Simulation summary

Calculations on BH3 adsorbed on Mo(110) with RPBE//rev-vdW-DF2 (remark: the same calculation in rev-vdW-DF2 missed its lab check on binding energies) yield a harmonic Gibbs free energy of adsorption at 10 Pa and 200 °C of -1.24 eV, a harmonic Gibbs free energy of adsorption at 10 Pa and 300 °C of -0.99 eV and a harmonic Gibbs free energy of adsorption at 10 Pa and 400 °C of -0.74 eV.
With rev-vdW-DF2, we obtain for CH₃CHO adsorbed on the Ru(0001) surface (remark: this method missed its lab check on binding energies) a harmonic Gibbs free energy of adsorption at 10 Pa and 200 °C of 0.12 eV, a harmonic Gibbs free energy of adsorption at 10 Pa and 300 °C of 0.40 eV and a harmonic Gibbs free energy of adsorption at 10 Pa and 400 °C of 0.67 eV.